compound & system & functional & remark & large-signal permittivity along c over ±1 MV/cm & c-axis induced polarization at E = 1 MV/cm [μC/cm2] & stored energy density at 1 MV/cm along the c axis [J/cm³] \\
\hline
rock-salt MgO supercell with 1 of its 16 Mg atoms replaced by Ca & stress-free, space group Im-3m, pseudocubic axes a ≤ b ≤ c, single domain at 0 K and fixed strain & LDA & not checked against measurements; r2SCAN+rVV10 misses the rise in permittivity seen in real (Be,Mg)O films & 10.3 & 0.83 & 0.41 \\